Task: estimate the r²SCAN+U result for Mn1 Np1 O6 Ti1 (space group P-31c).
Answer: hole effective mass m_h* in the (001) plane 5.9 m₀ and m_h* along c 4.5 m₀

Task: estimate the r2SCAN result for Ag1 Bi2 In1 S5 (space group Cmc21).
Answer: hole effective mass along the a axis 0.49 m₀, m_h* along b 3.6 m₀ and m_h* along c 4.3 m₀

Task: estimate the r2SCAN result for Ba1 Eu1 Li1 O3 (space group Cmcm).
Answer: m_h* along c 1.0 m₀, hole effective mass along the a axis 2.4 m₀ and m_h* along b 37 m₀

Q: What does r²SCAN+rVV10 give for C24H42As2Cl2Pd (space group P-1)?
A: The hole effective mass at 3° from the a axis is 27 m₀.

Task: estimate the r2SCAN result for Fe1 Ni1 Sb2 Zr2 (space group R3m).
Answer: hole effective mass m_h* in the (001) plane 1.1 m₀ and m_h* along c 1.6 m₀

Task: estimate the r²SCAN+rVV10 result for Fe4 Se1 Te3 (space group P1).
Answer: m* of holes at 25° from the normal to (100) 3.0 m₀, hole effective mass at 7° from [101] 6.4 m₀ and hole effective mass m_h* at 7° from the b* axis 48 m₀

Task: estimate the r²SCAN+rVV10 result for Sc2 Sr1 Te4 (space group Pnma).
Answer: hole effective mass along the a axis 0.22 m₀, m_h* along c 0.67 m₀ and m_h* along b 1.5 m₀

Q: What does r²SCAN+rVV10 give for As1 Cs1 Mn1 (space group P4/nmm)?
A: The hole effective mass m_h* in the (001) plane is 0.60 m₀.

Q: What does r²SCAN+U+rVV10 give for Br4 H1 Mn1 (space group P-1)?
A: The hole effective mass m_h* at 11° from [001] is 1.6 m₀, the hole effective mass at 23° from the a axis is 2.7 m₀ and the hole effective mass m_h* at 23° from the b* axis is 2.9 m₀.

Q: What does r²SCAN+rVV10 give for In1 Na1 S1 Se1 (space group I212121)?
A: The m_h* along c is 0.46 m₀, the hole effective mass along the a axis is 1.2 m₀ and the m_h* along b is 1.4 m₀.

Q: What does r2SCAN give for Al1 Mg2 N4 Ta1 (space group Pmn21)?
A: The m_h* along c is 1.4 m₀, the hole effective mass along the a axis is 1.8 m₀ and the m_h* along b is 2.4 m₀.

Q: What does r2SCAN give for SrC2 (space group C2/m)?
A: The hole mass 4° off the ab-plane normal is 4.4 m₀, the hole effective mass at 4° from the a axis is 6.4 m₀ and the m_h* along b is 11 m₀.